Calculated properties

S vacancy plus H close to the interface between amorphous HfO2 and a MoS2 monolayer, 1.5 Å from interface 1, on the MoS2 monolayer side
functional: TASK
remark: one site in one model; shallow levels aren't counted; the passivant doesn't stay bonded at the defect; its depth differs with its charge; a broken-symmetry spin state
energetically favoured charge state with the Fermi level at the valence-band maximum of single-layer MoS2: 1 e
equilibrium charge state (EF at the 1L-MoS2 CBM): -1 e

S_O defect near the amorphous Al2O3/1L MoS2 interface, at a depth of 6.6 Å in amorphous Al2O3 from interface 1, 3-fold coordinated by Al
functional: r2SCAN+rVV10
remark: one site in one model; shallow levels aren't counted; includes a wider rearrangement of the stack
energetically favoured charge state with the Fermi level at the valence-band maximum of single-layer MoS2: 2 e
equilibrium charge state (EF at the 1L-MoS2 CBM): 0.00 e